Calculated properties

Formula & Space group & System & Functional & Remark & Defect formation energy [eV] \\
\hline
Pb$_6$SSe$_3$Te$_2$ & P4mm, no. 99 & neutral Se on the Te site (site 1 of 2), 24-atom cell, from the pure elements & r²SCAN+rVV10 & - & -0.43 \\
CoRuSrO$_6$ & P312, no. 149 & neutral O interstitial, 27-atom cell, from the pure elements & r2SCAN meta-GGA & doubtful & 0.99 \\
AlIn$_3$Zn$_2$O$_8$ & R-3m, no. 166 & neutral O vacancy (next to 3 In and 1 Zn), 28-atom cell, from the pure elements & DFT (PBEsol) & - & 3.96 \\
CuBa$_2$TeO$_6$ & I4/mmm, no. 139 & neutral H at an interstitial site, 30-atom cell, from the pure elements & MACE-MPA-0 (machine-learned potential) & - & -1.05 \\
Sn2PtS4Se2 & - & neutral S vacancy (site 2 of 4) in a sheet, 27-atom cell, from the pure elements & SCAN+rVV10 & doubtful: it includes the strain energy of another functional's geometry & 2.44 \\
In$_3$Pd$_{13}$ & Amm2, no. 38 & neutral Pd vacancy (site 2 of 7), 32-atom cell, Pd-rich & r²SCAN+D3(BJ)-ATM & - & 1.41 \\
BaNa$_4$As$_2$ & R-3m, no. 166 & neutral Ba on the Na site (11-fold site), 28-atom cell, from the pure elements & DFT (PBEsol) & doubtful & 0.01 \\
TiPt4S3Se7 & P3m1 & neutral Se vacancy (site 1 of 7), 45-atom cell, from the pure elements & rev-vdW-DF2 & doubtful: it includes the strain energy of another functional's geometry & 1.76 \\
ZnMgO$_2$ & P6$_3$mc, no. 186 & neutral Mg vacancy, 32-atom cell, from the pure elements & MACE-MPA-0 (machine-learned potential) & - & 7.03 \\
Cd3Zn2S4Te & Imm2 & neutral Cd vacancy (site 1 of 3), 30-atom cell, from the pure elements & HSE06 hybrid DFT & - & 2.35 \\
SnBa$_3$O & Imma, no. 74 & neutral Ba vacancy (12-fold site), 30-atom cell, from the pure elements & DFT (PBEsol) & - & 1.78 \\
ZnRhSr$_2$ & R3m, no. 160 & neutral Sr vacancy (site 2 of 2), 28-atom cell, from the pure elements & r2SCAN meta-GGA & - & 2.19 \\
Ti$_3$Zr$_3$GeSi$_2$ & P31m, no. 157 & neutral Zr vacancy, 27-atom cell, from the pure elements & HSE06 hybrid DFT & doubtful: it includes the strain energy of another functional's geometry & 4.98 \\
ZrY$_2$CaP$_4$ & P2/m, no. 10 & neutral Y vacancy (site 2 of 2), 32-atom cell, from the pure elements & DFT (PBEsol) & - & 7.22 \\
Ga$_5$In$_3$Se$_6$S$_2$ & P3m1, no. 156 & neutral S on the In site (site 1 of 3), 48-atom cell, from the pure elements & PET-OMAD-S+D3(BJ) (machine-learned potential) & - & 1.77 \\
Ba2LuBiO6 & C2/m & neutral Ba vacancy, 30-atom cell, from the pure elements & r²SCAN+rVV10 & - & 10.18 \\